With GGA-PBEsol, we obtain for Cs_Ba (6-fold site) in monoclinic Ba2TiO4 [P2_1/c, monoclinic] (1 in every 8 substituted) a theoretical largest spacing between adjacent energy levels near the Fermi level of 3.960 eV and a theoretical highest occupied to lowest unoccupied eigenvalue gap of 0.202 eV. With r²SCAN, we obtain for neutral Vac_Al (next to 6 Al, 3 W and 3 Zr) in trigonal Zr3W3Al2C4 [P3m1, trigonal] (48-atom simulation cell) a density of states N(E) averaged over approximately E_F ± 0.4 eV of 0.475 states/eV per atom.